Calculated properties

- CHC* dissociation to C2* + H* at the (111) surface of molybdenum: RPBE//rev-vdW-DF2 activation energy (E$_a$) relative to the adsorbed reactant state 0.45 eV
- AlF$_3$* dissociation to AlF$_2$* + F* at the (0001) surface of ruthenium: optB88-vdW//rev-vdW-DF2 (remark: the same calculation in rev-vdW-DF2 missed its lab check) activation energy (E$_a$) relative to the adsorbed reactant state 1.04 eV, energy of the activated complex relative to the reactant in the gas phase -0.55 eV